Computed values

Ti₃SiC₂ [#194], Ta replacing Si / RPBE on r²SCAN geometries (remark: not checked against measurements) / dissolution energy of Ta with elemental bulk Ta and Si as reference states: 1.80 eV
Ta₂AlC [#194], V_Ta–B complex, B next to 2 Al and 4 Ta, one Al atom moved from its own site to a site of Ta, including the vacancy's formation, B taken from α-rhombohedral B, removed Ta referred to the pure element / r²SCAN+rVV10 on rescaled r²SCAN geometries (remark: not checked against measurements; a site further from the vacancy may bind it more) / solution energy without ZPE correction: 4.22 eV
Nb4N3 [I4/mmm], Mg on Nb's site, the lowest of the inequivalent sites, rich limits set by the pure elements or spontaneous vacancies, ignoring other compounds / PBEsol on r²SCAN geometries (remark: not checked against measurements) / dissolution energy of Mg from bulk Mg (Nb-rich): 0.49 eV / dissolution energy of Mg from bulk Mg (N-rich): -1.55 eV
Ti2CN [I41/amd], Ir on C's site, an ordered alloy / PBEsol on r²SCAN geometries (remark: not checked against measurements) / heat of solution of iridium (references: bulk Ir, diamond-phase carbon): 5.97 eV